According to r2SCAN ΔSCF on r2SCAN+rVV10 geometries, a surface F atom (bonded to 2 Hf; 1.4 Å below the adsorbate-free surface's top heavy atom) beside intact adsorbed Hf(NEtMe)4 on fluorinated monoclinic HfO2(-111), with 18.3 F per nm² (coverage 0.76 per nm²) (remark: its lab check passed, but had no case like this; the surface is metastable, as it has a lower form; a bond of the surface opens) has a BE(F 1s) relative to E_vac of the surface prior to adsorption (single-line experimental calibration) of 692.96 eV.